DFT results

LDA run on cubic Cs2NaVCl6 (Fm-3m) finished: depth of absorption at 30.4 nm by TDDFT = 97.7 nm, depth of absorption at 58.4 nm by TDDFT = 10.1 nm, reflectance at 30.4 nm by TDDFT = 0.29 %, reflectance at 58.4 nm by TDDFT = 12.9 %, depth of absorption at 30.4 nm over that at 58.4 nm = 9.6
LDA run on TiP-type molybdenum monocarbide finished: depth of absorption at 30.4 nm by TDDFT = 7.1 nm, depth of absorption at 58.4 nm by TDDFT = 5.2 nm, reflectance at 30.4 nm by TDDFT = 3.67 %, reflectance at 58.4 nm by TDDFT = 32.0 %